Calculated properties

Hf4TiC5 (I4/m) | r2SCAN | CIE 1976 lightness 72 | color coordinate a* 1 | CIELAB b* 3 | chroma C* 3